At the r2SCAN level, Ti₂PdPtIn₂ [#187] shows a shortest Pd–In distance of 2.66 Å, a shortest Pt–In distance of 2.66 Å and a shortest Ti–Ti bond length of 2.75 Å.

According to r2SCAN, Sc₃Sn₅ [#70] has a shortest Sn–Sn bond length of 2.84 Å and a shortest Sc–Sn distance of 2.95 Å.

At the r2SCAN level, ScPdAl [P-62m] shows a shortest Pd–Al distance of 2.56 Å and a shortest Sc–Pd distance of 2.80 Å.

According to r²SCAN+rVV10, Na₃UTe₄ [#13] has a shortest U–Te distance of 2.92 Å and a shortest Na–Te distance of 3.11 Å.